Formula & Symmetry & System & Method & Result & measured \\
\hline
orthorhombic BaTaO2N & Pmc2_1, orthorhombic & - & r2SCAN+rVV10 & magnetic moment 0.0 μB per atom & - \\
rhombohedral intermetallic Ca3RhBi3 & R3c, rhombohedral & - & DFT (r2SCAN) & volume 28 Å³ per atom & - \\
tetragonal Sr3SnO4 (strontium tin oxide) & P4/mmm, tetragonal & - & DFT (r2SCAN) & magnetic moment 0.0 μB per atom & - \\
rhombohedral Hg2Ti4N3 (mercury titanium nitride) & R-3m, rhombohedral & - & DFT (r2SCAN) & shear modulus 83.5 GPa; Young's modulus 215 GPa & - \\
hexagonal Ta5CN4 & P-6m2, hexagonal & - & DFT (r2SCAN) & shear modulus 243 GPa; Young's modulus 592 GPa & - \\
monoclinic Co3P4 (cobalt phosphide) & P2_1/m, monoclinic & no spin & r2SCAN+rVV10 & formation energy -0.4 eV per atom & - \\
ZnGaSi2P4 & R-3m & - & r2SCAN+rVV10 & volume 16 Å³ per atom & - \\
beta-Ga2O3 & - & - & hybrid DFT (HSE06) & theoretical least direct gap 4.20 eV; theoretical band gap with spin-orbit coupling 4.18 eV & smallest direct gap 4.9 eV (β, ARPES), band gap 4.9 eV (bulk) \\